[r2SCAN+rVV10] monoclinic Al₂Sr₃As₄ (C2/c, monoclinic), Pb at the Al position (Pb_Al), 1 in 8: net spin magnetization integrated over the cell = 1 μ_B, max. atomic spin moment m_s = 0.106 μ_B